Simulation summary

Na4Bi3VSe8 (space group R-3m, no. 166) by r²SCAN+rVV10 => V–Se nearest-neighbor distance 2.67 Å, Bi–Se nearest-neighbor distance 2.92 Å, Na–Se nearest-neighbor distance 2.94 Å
Ca3Mg4Ge4 (space group Immm) by r²SCAN => first-neighbor distance r(Ge–Ge) 2.65 Å, Mg–Ge nearest-neighbor distance 2.71 Å, Ca–Ge nearest-neighbor distance 3.11 Å
NaNi2O4 (space group Pc, no. 7) by r²SCAN+U => Ni–O nearest-neighbor distance 1.84 Å, Na–O nearest-neighbor distance 2.32 Å
SrNi2Zn3 (space group Cmcm, no. 63) by r²SCAN => Ni–Zn nearest-neighbor distance 2.42 Å, Sr–Zn nearest-neighbor distance 3.10 Å
C3H5N5 (space group P21/c) by r²SCAN+rVV10 => H–N nearest-neighbor distance 1.01 Å, C–H nearest-neighbor distance 1.09 Å, C–N nearest-neighbor distance 1.32 Å
Pd12Zn3In (space group P4/mmm, no. 123) by r²SCAN => first-neighbor distance r(Pd–Pd) 2.73 Å, Pd–Zn nearest-neighbor distance 2.73 Å, Pd–In nearest-neighbor distance 2.77 Å
La6FeCoIn2 (space group I4mm, no. 107) by r²SCAN => La–Fe nearest-neighbor distance 2.35 Å, La–Co nearest-neighbor distance 2.60 Å, La–In nearest-neighbor distance 3.71 Å
K3Pm2TbS6 (space group C2/m, no. 12) by r²SCAN+rVV10 => Tb–S nearest-neighbor distance 2.78 Å, Pm–S nearest-neighbor distance 2.83 Å, K–S nearest-neighbor distance 3.17 Å